First-principles data

We ran PET-OMAD-S (machine-learned potential) on trigonal ZnHgCd2Te4 (P3m1, #156) and found that its elastic constant C44 is 12.65 GPa, its Poisson's ratio (Hill average) is 0.345, its longitudinal speed of sound in a polycrystal is 3.101 km/s, its transverse speed of sound in a polycrystal is 1.508 km/s and its elastic Debye temperature is 157.6 K. We ran MACE-MPA-0 (machine-learned potential) on tetragonal ZnPt6Mo (P4/mmm, #123) and found that its elastic constant C44 is 106.3 GPa, its Poisson's ratio (Hill average) is 0.331, its longitudinal speed of sound in a polycrystal is 4.502 km/s, its transverse speed of sound in a polycrystal is 2.265 km/s and its elastic Debye temperature is 304.1 K. When tetragonal GaAuBa4 (P4/mmm, #123) is calculated with MACE-MPA-0 (machine-learned potential), the elastic constant C44 is 9.31 GPa, the Poisson's ratio (Hill average) is 0.244, the longitudinal speed of sound in a polycrystal is 2.374 km/s, the transverse speed of sound in a polycrystal is 1.382 km/s and the elastic Debye temperature is 130.0 K. When ZnAlBSe4 (I-4) is calculated with SevenNet-0 (machine-learned potential), the elastic constant C44 is 29.97 GPa, the Poisson's ratio (Hill average) is 0.298, the longitudinal speed of sound in a polycrystal is 4.071 km/s, the transverse speed of sound in a polycrystal is 2.185 km/s and the elastic Debye temperature is 256.9 K. We ran MACE-MPA-0 (machine-learned potential) on hexagonal Hf4SbC2As (P-6m2, #187) and found that its elastic constant C44 is 109.7 GPa, its Poisson's ratio (Hill average) is 0.276, its longitudinal speed of sound in a polycrystal is 4.925 km/s, its transverse speed of sound in a polycrystal is 2.741 km/s and its elastic Debye temperature is 356.5 K. We ran LDA on cubic GaAuZr (F-43m, #216) and found that its elastic constant C44 is 70.51 GPa, its Poisson's ratio (Hill average) is 0.325, its longitudinal speed of sound in a polycrystal is 4.630 km/s, its transverse speed of sound in a polycrystal is 2.358 km/s and its elastic Debye temperature is 291.7 K. We ran SevenNet-l3i5 (machine-learned potential) on tetragonal SnHgSe2 (P4/mmm, #123) and found that its elastic constant C44 is 15.44 GPa, its Poisson's ratio (Hill average) is 0.318, its longitudinal speed of sound in a polycrystal is 3.202 km/s, its transverse speed of sound in a polycrystal is 1.655 km/s and its elastic Debye temperature is 185.8 K. We ran BEEF-vdW on cubic Pd2TiMg (Fm-3m, #225) and found that its elastic constant C44 is 55.14 GPa, its Poisson's ratio (Hill average) is 0.356, its longitudinal speed of sound in a polycrystal is 4.796 km/s, its transverse speed of sound in a polycrystal is 2.270 km/s and its elastic Debye temperature is 300.0 K. When hexagonal AlNiTa (P-6m2, #187) is calculated with MACE-MPA-0 (machine-learned potential), the elastic constant C44 is 79.03 GPa, the Poisson's ratio (Hill average) is 0.330, the longitudinal speed of sound in a polycrystal is 5.220 km/s, the transverse speed of sound in a polycrystal is 2.628 km/s and the elastic Debye temperature is 360.6 K. When hexagonal Rh3Sc (P6_3/mmc, #194) is calculated with MACE-MPA-0 (machine-learned potential), the elastic constant C44 is 54.11 GPa, the Poisson's ratio (Hill average) is 0.325, the longitudinal speed of sound in a polycrystal is 5.293 km/s, the transverse speed of sound in a polycrystal is 2.698 km/s and the elastic Debye temperature is 362.9 K. We ran PBEsol on tetragonal MgCu2GeTe4 (I-42m, #121) and found that its elastic constant C44 is 25.98 GPa, its Poisson's ratio (Hill average) is 0.332, its longitudinal speed of sound in a polycrystal is 3.765 km/s, its transverse speed of sound in a polycrystal is 1.889 km/s and its elastic Debye temperature is 208.1 K. We ran PET-OMAD-S+D3(BJ) (machine-learned potential) on hexagonal HfSiC2 (P6_3mc, #186) and found that its elastic constant C44 is 36.09 GPa, its Poisson's ratio (Hill average) is 0.349, its longitudinal speed of sound in a polycrystal is 5.840 km/s, its transverse speed of sound in a polycrystal is 2.812 km/s and its elastic Debye temperature is 402.3 K. We ran PET-OMat-S (machine-learned potential) on rhombohedral ordered Cs2Se0.5Te0.5 (R-3m, #166) and found that its elastic constant C44 is 4.97 GPa, its Poisson's ratio (Hill average) is 0.340, its longitudinal speed of sound in a polycrystal is 2.091 km/s, its transverse speed of sound in a polycrystal is 1.029 km/s and its elastic Debye temperature is 89.86 K. We ran Stillinger-Weber (force field) on rhombohedral Zn4HgSe3Te2 (R3m, #160) and found that its elastic constant C44 is 20.57 GPa, its Poisson's ratio (Hill average) is 0.333, its longitudinal speed of sound in a polycrystal is 4.063 km/s, its transverse speed of sound in a polycrystal is 2.032 km/s and its elastic Debye temperature is 229.8 K. We ran optPBE-vdW on Zn6HfO8 (Fm-3m) and found that its elastic constant C44 is 66.21 GPa, its Poisson's ratio (Hill average) is 0.336, its longitudinal speed of sound in a polycrystal is 5.369 km/s, its transverse speed of sound in a polycrystal is 2.670 km/s and its elastic Debye temperature is 398.3 K. When Cs2SnHgBr6 (R-3) is calculated with MACE-MPA-0+D3(BJ) (machine-learned potential), the elastic constant C44 is 8.59 GPa, the Poisson's ratio (Hill average) is 0.379, the longitudinal speed of sound in a polycrystal is 2.648 km/s, the transverse speed of sound in a polycrystal is 1.168 km/s and the elastic Debye temperature is 117.7 K. When KLu2FeO6 (R-3) is calculated with CHGNet 0.3.0+D3(BJ) (machine-learned potential), the elastic constant C44 is 26.36 GPa, the Poisson's ratio (Hill average) is 0.312, the longitudinal speed of sound in a polycrystal is 4.324 km/s, the transverse speed of sound in a polycrystal is 2.261 km/s and the elastic Debye temperature is 314.1 K. When tetragonal Al4NP2As (P-4m2, #115) is calculated with PET-MAD-S 1.6 (machine-learned potential), the elastic constant C44 is 74.61 GPa, the Poisson's ratio (Hill average) is 0.241, the Vickers hardness (empirical estimate) is 8.933 GPa, the longitudinal speed of sound in a polycrystal is 7.609 km/s, the transverse speed of sound in a polycrystal is 4.445 km/s and the elastic Debye temperature is 560.6 K. When trigonal CdBaO2 (P3_121, #152) is calculated with MACE-MPA-0+D3(BJ) (machine-learned potential), the elastic constant C44 is 12.76 GPa, the highest zone-centre vibration of the computed cell is 516.6 cm⁻¹, the Poisson's ratio (Hill average) is 0.425, the longitudinal speed of sound in a polycrystal is 3.860 km/s, the transverse speed of sound in a polycrystal is 1.394 km/s and the elastic Debye temperature is 173.4 K. When rhombohedral AgYOS (R-3m, #166) is calculated with MACE-MPA-0 (machine-learned potential), the elastic constant C44 is 49.49 GPa, the Poisson's ratio (Hill average) is 0.307, the longitudinal speed of sound in a polycrystal is 4.733 km/s, the transverse speed of sound in a polycrystal is 2.497 km/s and the elastic Debye temperature is 318.2 K. We ran PET-OMat-S (machine-learned potential) on tetragonal ordered FeSn0.5Ge0.5 (P4/mmm, #123) and found that its elastic constant C44 is 34.65 GPa, its Poisson's ratio (Hill average) is 0.351, its longitudinal speed of sound in a polycrystal is 4.730 km/s, its transverse speed of sound in a polycrystal is 2.265 km/s and its elastic Debye temperature is 316.3 K. When Ti3VC2P2 (P3m1) is calculated with PET-OMAD-S (machine-learned potential), the elastic constant C44 is 198.2 GPa, the Poisson's ratio (Hill average) is 0.221, the longitudinal speed of sound in a polycrystal is 8.757 km/s, the transverse speed of sound in a polycrystal is 5.241 km/s and the elastic Debye temperature is 758.3 K. When tetragonal BiZnTi (I4/mmm, #139) is calculated with PET-OMat-S (machine-learned potential), the elastic constant C44 is 15.92 GPa, the Poisson's ratio (Hill average) is 0.336, the longitudinal speed of sound in a polycrystal is 3.253 km/s, the transverse speed of sound in a polycrystal is 1.616 km/s and the elastic Debye temperature is 195.4 K. We ran EAM (force field) on tetragonal CuAlTi2 (P4/mmm, #123) (remark: doubtful: it relaxed to a cell whose proportions differ from the given one's by over 8%) and found that its elastic constant C44 is 58.36 GPa, its Poisson's ratio (Hill average) is 0.340, its longitudinal speed of sound in a polycrystal is 5.616 km/s, its transverse speed of sound in a polycrystal is 2.764 km/s and its elastic Debye temperature is 366.2 K.